First-principles data

h-BN-like AlN with 8.33% Ga substitution on the cation sublattice, layers constrained to be planar, relaxed lattice parameters and positions (zero stress), one Al44Ga4N48 SQS, no configurational averaging; HSE06 on r2SCAN+rVV10 geometries (remark: not checked against measurements); energy relative to the wurtzite phase: 252.8 meV per formula unit
h-BN-like GaN with 16.7% La substitution on the cation sublattice, layers constrained to be planar, relaxed lattice parameters and positions (zero stress), one Ga40La8N48 SQS, no configurational averaging; r2SCAN+rVV10 (remark: not checked against measurements); energy relative to the wurtzite phase: 402.9 meV per formula unit
zinc and silicon co-doped zinc blende GaN, 16.7 at.% Zn and 16.7 at.% Si on the cation sublattice, relaxed lattice parameters and positions (zero stress), one Ga32Zn8Si8N48 SQS, no configurational averaging; DFT (LDA) (remark: not checked against measurements); energy relative to the wurtzite phase: -19.8 meV per formula unit
B1-phase GaN with Li occupying 12.5% and Nb occupying 12.5% of cation sites, relaxed lattice parameters and positions (zero stress), one Ga36Li6Nb6N48 SQS, no configurational averaging; r2SCAN+rVV10 (remark: this method missed its lab check); energy relative to the wurtzite phase: 389.6 meV per formula unit
h-BN-like ZnO with 16.7% Be substitution on the cation sublattice, layers constrained to be planar, relaxed lattice parameters and positions (zero stress), one Zn40Be8O48 SQS, no configurational averaging; DFT-r2SCAN (remark: not checked against measurements); energy relative to the wurtzite phase: 173.0 meV per formula unit
nitrogen-deficient layered hexagonal Al0.67Sc0.33N (no buckling allowed) with Be at a cation fraction of 18.8% compensated by vacancies at 6.25% of the nitrogen positions, relaxed lattice parameters and positions (zero stress), one Al23Sc16Be9N45 SQS, no configurational averaging; DFT-PBEsol (remark: not checked against measurements); energy relative to the wurtzite phase: 47.7 meV per formula unit
magnesium and silicon co-doped zinc blende AlN, 8.33 at.% Mg and 8.33 at.% Si on the cation sublattice, relaxed lattice parameters and positions (zero stress), one Al40Mg4Si4N48 SQS, no configurational averaging; DFT-r2SCAN (remark: not checked against measurements); energy relative to the wurtzite phase: 23.7 meV per formula unit
zinc blende AlN doped with 25% Y on the cation sites, relaxed lattice parameters and positions (zero stress), one Al36Y12N48 SQS, no configurational averaging; DFT-PBEsol (remark: not checked against measurements); energy relative to the wurtzite phase: 110.2 meV per formula unit